Simulation summary

compound  symmetry  functional  total magnetic moment per atom [Bohr magnetons per atom]
orthorhombic AgS2  Pnnm  DFT-r2SCAN  0.00
monoclinic lithium dichromate  C2/m  DFT-r2SCAN  0.00
rhombohedral CuIrO2  R-3m  DFT-r2SCAN  0.00
rhombohedral BaSrNCl  R3m  r2SCAN+rVV10  0.00
tetragonal disodium oxide  P42/mnm  DFT-r2SCAN  0.00
trigonal Nb2CH  P3m1  DFT-r2SCAN  0.00
hexagonal WBeB  P-6m2  DFT-PBEsol  0.00
cubic YHg3  Pm-3m  DFT-r2SCAN  0.00
rhombohedral Ba2NbSbO6  R3  DFT-r2SCAN  0.00
trigonal CaMg3Zn2As4  P-3m1  DFT-r2SCAN  0.00
tetragonal Y2ZnO2  I4/mmm  DFT-r2SCAN  0.00
tetragonal Ba4(O2)Br6  P42/nmc  r2SCAN+rVV10  0.00
rhombohedral LiBiS2  R-3m  DFT-r2SCAN  0.00
tetragonal KAuZn  P4/nmm  DFT-r2SCAN  0.00
Ba3SrPt2  P-3m1  DFT-r2SCAN  0.00
orthorhombic CaRhIr  Imma  r2SCAN+rVV10  0.00